formula; space group; system; method; remark; result
Ni-doped Σ5 (210)[001] symmetric tilt grain boundary of bcc Mo; -; areal solute density 1/0.89 nm⁻²; GGA-PBEsol; only its sign in r2SCAN was checked against measurements; Rice-Wang change in the work of separation per solute atom (negative if embrittling) (solute at its most stable site on either fracture surface) -0.11 eV
hydroxylated (101) face of α-cristobalite SiO₂ with 4.9 OH nm⁻² present as single silanols; -; "band of the O-H stretch of weakly hydrogen-bonded OH bonded to Si (the 3rd highest in wavenumber of 3 such; one mode per cell) at the reacting site after the step O-H* + HfI4 → O-HfI3* + HI, simulation cell of 1.6 nm²"; GGA-PBEsol; the product may have lower forms; mean length of the stretching bonds 0.986 Å
indium zinc oxide (amorphous, 2 In per 1 Zn); -; "O atom (bonded to 3 In and 1 Zn; 3.23 Å from the defect) at an O vacancy (charge +2; the missing O was bonded to 1 In and 3 Zn; nearest metals Zn at 1.8 Å, Zn at 2.0 Å, In at 2.7 Å, Zn at 2.7 Å and In at 3.3 Å)"; r²SCAN; "not checked against measurements; a learned potential made the glass; without the cell's charged background, about 0.2 eV higher per unit of positive charge; with the core hole its sign may differ"; "initial-state O 1s binding-energy shift (relative to its element's mean in the defect-free film) -0.04 eV; initial-state O 1s binding-energy shift (relative to the same atom without the defect) 0.09 eV"
Pca2₁ ZrO₂ with Al on 6.25% and Ta on 6.25% of the cation sites; -; epitaxially strained to the (001) plane of the polar phase at 0% biaxial strain, in its own lowest-energy orientation, single Zr₂₈Al₂Ta₂O₆₄ SQS; r2SCAN+rVV10; -; "mean Bader charge of Al 2.60 e; mean Bader charge of Zr 2.69 e; mean Bader charge of Ta 3.04 e; mean Bader charge of O -1.35 e"
SiO₂/4H-SiC(11-20); -; "added N atom (bonded to 4 Si at 1.76 to 1.96 Å; 2.3 Å into the 4H-SiC from the interface) at N on C's site with added H (charge +2; 0.5 Å into the 4H-SiC from the interface) in a stack"; HSE; one small model of the interface; intrinsic-atomic-orbital (IAO) charge of N (ground state) -0.94 e
In₂O₃ with an amorphous structure; -; "O atom (of a hydroxyl; neighbours In at 2.16 Å (which has 6 O), In at 2.28 Å (5 O), In at 2.40 Å (6 O); H at 1.028 Å; 1.03 Å from the defect) at interstitial H (charge -1; as a hydroxyl; nearest metals In at 2.3 Å, In at 2.7 Å, In at 2.7 Å, In at 2.8 Å and In at 3.1 Å)"; HSE06 ΔSCF on r2SCAN geometries; "a learned potential made the glass; it may ionize in a larger cell; metals trap two of the electrons, and in HSE06 such forms are almost never as stable as charge +1; includes a lasting rearrangement of the glass; without the cell's charged background, about 0.2 eV higher per unit of positive charge"; core-level O 1s binding-energy shift (relative to its element's mean in the defect-free film) 0.44 eV
Pt; Fm-3m; P on Pt's site; RPBE; the same calculation in PBEsol missed its lab check; "relaxation volume 1.0 Å³; slope of the formation energy with tensile biaxial strain in the (111) plane -10 meV/%; slope of the formation energy with tensile strain under uniaxial stress along [100] (minimum over orientations) -27 meV/%; slope of the formation energy with tensile strain under uniaxial stress along [100] (maximum over orientations) 10 meV/%"
α-Al₂O₃(0001) (hydroxylated, bridging OH: 15.3 nm⁻²); -; band of the antisymmetric C-H stretch of CH3 bonded to Si (6 modes per cell) at the reacting site before the step O-SiMe3* + AlMe3 → O-AlMe2* + SiMe4 (earlier: SiMe3(NMe2) binds at O-H and loses NMe2 as HNMe2), simulation cell of 1.4 nm²; GGA-PBEsol; "not checked against measurements; rough, from few k-points"; infrared intensity (per cell, summed over both in-plane directions) 54 km/mol